DFT results

When Y$_6$Pd$_2$LiAg$_3$ (I4mm, #107) is calculated with MACE-MPA-0 (machine-learned potential), the formation enthalpy is -0.46 eV/atom.
We ran rSCAN on AuTi$_2$As$_3$ (P$\bar{4}$m2, #115) and found that its formation enthalpy is -0.57 eV/atom.
We ran PET-OMat-S (machine-learned potential) on Y2Hf3TiIr4 (C222) and found that its formation enthalpy is -0.83 eV/atom.
When PVO4 (I41/amd) is calculated with PBEsol, the formation enthalpy is -2.19 eV/atom.
When Hg4ZnS5 (R3m) is calculated with r2SCAN, the formation enthalpy is -0.36 eV/atom.
When Pb2BiInS5 (Cmc21) is calculated with vdW-DF-cx (remark: doubtful: it includes the strain energy of another functional's geometry), the formation enthalpy is -0.60 eV/atom.
We ran PBEsol on TiAu$_2$Ga (P6$_3$/mmc, #194) and found that its formation enthalpy is -0.32 eV/atom.
When LuCuOS (Cmme, #67) is calculated with r2SCAN, the formation enthalpy is -2.18 eV/atom.
We ran PBEsol on Ta$_2$WNi (P4/mmm, #123) and found that its formation enthalpy is -0.10 eV/atom.
When NaTi2BiO6 (R3) is calculated with r2SCAN, the formation enthalpy is -2.64 eV/atom.
We ran optB88-vdW on ordered Hf$_{0.5}$Ti$_{0.5}$Ir$_2$Zn (P4/mmm, #123) (remark: doubtful: it includes the strain energy of another functional's geometry) and found that its formation enthalpy is -0.70 eV/atom.
We ran r2SCAN+D3(BJ) on Na$_2$YScSe$_4$ (P2/m, #10) (remark: doubtful: it includes the strain energy of another functional's geometry) and found that its formation enthalpy is -1.94 eV/atom.
We ran HSE06 on Mg2Cd2ZnTe5 (R3m) and found that its formation enthalpy is -0.77 eV/atom.
We ran PBEsol on YZrSn$_4$ (F$\bar{4}$3m, #216) and found that its formation enthalpy is -0.05 eV/atom.
We ran MS0 on BaAuPb$_3$ (I4mm, #107) and found that its formation enthalpy is -0.51 eV/atom.
When Al$_3$PSb$_2$ (P3m1, #156) is calculated with PBEsol, the formation enthalpy is -0.20 eV/atom.
We ran r2SCAN+SOC on Ta$_2$Pt$_2$In (I4/mmm, #139) (remark: doubtful: it includes the strain energy of another functional's geometry) and found that its formation enthalpy is -0.48 eV/atom.
We ran r2SCAN on Zn$_2$Si (Fm$\bar{3}$m, #225) and found that its formation enthalpy is 0.11 eV/atom.
When Ga$_6$AlAs$_7$ (I$\bar{4}$m2, #119) is calculated with PBEsol, the formation enthalpy is -0.33 eV/atom.
When WPtCd (P4/nmm, #129) is calculated with MACE-MPA-0 (machine-learned potential), the formation enthalpy is -0.15 eV/atom.
When Sc$_3$Y$_2$N$_5$ (I4/mmm, #139) is calculated with HSE06 (remark: doubtful: it includes the strain energy of another functional's geometry), the formation enthalpy is -1.96 eV/atom.
When AgCuZnSiS4 (I-4) is calculated with PBEsol, the formation enthalpy is -0.53 eV/atom.
When TaRhPtCu (F-43m) is calculated with HSE06, the formation enthalpy is -0.55 eV/atom.
When In3AsSb2 (I-4m2) is calculated with PBEsol, the formation enthalpy is -0.10 eV/atom.
When W$_2$AlRh (Pmm2, #25) is calculated with r2SCAN, the formation enthalpy is -0.07 eV/atom.
We ran PBEsol on Hf$_2$CuIn (P4/mmm, #123) and found that its formation enthalpy is -0.16 eV/atom.
We ran HSE06 on ordered In$_{0.8}$Al$_{0.2}$As (Imm2, #44) and found that its formation enthalpy is -0.41 eV/atom.
When NiAg$_4$ (I4/m, #87) is calculated with PET-OMat-S (machine-learned potential), the formation enthalpy is 0.13 eV/atom.
When W$_3$TiN$_4$ (Pm, #6) is calculated with PBEsol, the formation enthalpy is -0.57 eV/atom.
We ran AM05 on Ta$_2$Co$_2$Ir$_3$Rh (Fmmm, #69) (remark: doubtful: it includes the strain energy of another functional's geometry) and found that its formation enthalpy is -0.53 eV/atom.
We ran WC on BaMnWO$_6$ (P312, #149) (remark: doubtful: it includes the strain energy of another functional's geometry) and found that its formation enthalpy is -2.45 eV/atom.
When Cs$_2$Rb$_2$OAt$_2$ (I4/mmm, #139) is calculated with LDA (remark: doubtful: it includes the strain energy of another functional's geometry), the formation enthalpy is -1.42 eV/atom.